DFT results

DFT-r2SCAN gives a Ga vacancy near the Al2O3/In0.5Ga0.5As(110) interface (5.0 Å into the In0.5Ga0.5As from interface 1, the upper (110) face of In0.5Ga0.5As against Al2O3, at a site bonded to 4 As, Fermi level at the VBM of In0.5Ga0.5As, against α-Ga) (remark: one site in one model; includes a wider rearrangement of the stack; not converged with the cell's size; not checked against measurements) a formation energy for a defect charge of -3 of 3.32 eV.